Computed values

HSE06 gives Ir substituting for Ga (Ir_Ga) in hexagonal GaN (charge 0, spin 1, about Cs symmetry, nucleus: Ga with 4 N at 1.93 to 1.95 Å, 3.15 Å from the atom with the most spin, mean of 2 alike) (remark: the isotropic part lacks core polarization) a ⁶⁹Ga principal hyperfine coupling constant (smallest in magnitude) of 5.57 MHz, a ⁶⁹Ga principal hyperfine coupling constant (second largest in magnitude) of 8.19 MHz and a ⁶⁹Ga principal hyperfine coupling constant (largest in magnitude) of 9.50 MHz.